At the r2SCAN+rVV10 level, wurtzite AlN doped with 16.7% B on the cation sites ((0001) film at -2% biaxial strain, one quasi-random Al40B8N48 cell, lowest unconstrained path found for polarization reversal in 48 formula units) shows a saddle-point volume per cation site of 18.93 Å3, a ratio of lattice constants c/a at the transition state of 1.689 and a calculated electronic band gap (at the transition state) of 4.87 eV.
According to r2SCAN+rVV10, titanium-doped HfO$_2$ in the polar Pca2_1 phase, Ti on 6.25% of cation sites ((111) film at +3% biaxial strain, one quasi-random Hf30Ti2O64 cell, lowest unconstrained path found for polarization reversal in 32 formula units) (remark: the saddle is unconfirmed) has a saddle-point volume per cation site of 35.08 Å3 and a calculated electronic band gap (at the transition state) of 3.83 eV.
At the r2SCAN+rVV10 level, sphalerite-type Al$_{0.75}$Sc$_{0.25}$N with Si occupying 6.25% of the cation sublattice and compensating vacancies occupying 2.08% of it (stress-free, one quasi-random Al32Sc12Si3N48 cell) shows a cell volume normalised by the number of cation sites of 22.49 Å3.
At the r2SCAN+rVV10 level, polar orthorhombic HfO$_2$ containing Zr on 75% of the cation sites in a planar arrangement, adjacent cation planes normal to the a axis being filled in turn (stress-free, Zr24Hf8O64 cell) shows a cell volume normalised by the number of cation sites of 33.69 Å3 and a mean anion polar displacement (fluorite reference) of 0.289 Å.
According to r2SCAN+rVV10, Zr-doped wurtzite GaN with Zr on 12.5% of cation sites and charge-compensating vacancies on 4.17% of cation sites (stress-free, one quasi-random Ga40Zr6N48 cell, lowest unconstrained path found for polarization reversal in 48 formula units) has a saddle-point volume per cation site of 23.90 Å3, a ratio of lattice constants c/a at the transition state of 1.618 and a calculated electronic band gap (at the transition state) of 2.01 eV.
At the r2SCAN+rVV10 level, (Ca, Ti) co-doped layered hexagonal GaN with 8.33% Ca and 8.33% Ti on the cation sites, layers held flat (stress-free, one quasi-random Ga40Ca4Ti4N48 cell) shows a cell volume normalised by the number of cation sites of 22.85 Å3 and a lattice constant ratio (c/a) of 1.366.
According to r2SCAN+rVV10, wurtzite Al0.75Sc0.25N with Ca on 2.08% of the cation sites and Si on 2.08% of the cation sites (stress-free, one quasi-random Al34Sc12SiCaN48 cell) has a cell volume normalised by the number of cation sites of 22.63 Å3, a lattice constant ratio (c/a) of 1.556 and an average internal parameter u of 0.3903.
According to r2SCAN+rVV10, planar layered-hexagonal ZnO, constrained flat (clamped to the wurtzite phase's (0001) plane at +2% biaxial strain) has a cell volume normalised by the number of cation sites of 21.93 Å3, a lattice constant ratio (c/a) of 1.422 and a σ$_∥$ (mean in-plane stress, tensile positive) of -12.0 GPa.
At the r2SCAN+rVV10 level, polar o-phase (Pca21) ZrO$_2$ containing uncompensated O vacancies at a site concentration of 3.12% ((111) film at 0% biaxial strain, Zr32O62 cell) shows a cell volume normalised by the number of cation sites of 33.75 Å3, a mean anion polar displacement (fluorite reference) of 0.308 Å and a σ$_∥$ (mean in-plane stress, tensile positive) of -0.2 GPa.
At the r2SCAN+rVV10 level, In,Nb-codoped polar orthorhombic ZrO$_2$ (Pca2₁) with 3.12% In and 3.12% Nb on the cation sites (stress-free, one quasi-random Zr30InNbO64 cell) shows a cell volume normalised by the number of cation sites of 33.86 Å3 and a mean anion polar displacement (fluorite reference) of 0.287 Å.
According to r2SCAN+rVV10, polar orthorhombic (Pca21) HfO2 with Fe on 12.5% of the cation sites and compensating vacancies on 3.12% of the O sites (stress-free, one quasi-random Hf28Fe4O62 cell, lowest unconstrained path found for polarization reversal in 32 formula units) (remark: the saddle is unconfirmed) has a saddle-point volume per cation site of 33.12 Å3 and a calculated electronic band gap (at the transition state) of 1.88 eV.
At the r2SCAN+rVV10 level, In-doped tetragonal (P42/nmc) ZrO$_2$ with In on 6.25% of cation sites and compensating vacancies on 1.56% of O sites (stress-free, one quasi-random Zr30In2O63 cell) shows a cell volume normalised by the number of cation sites of 33.61 Å3.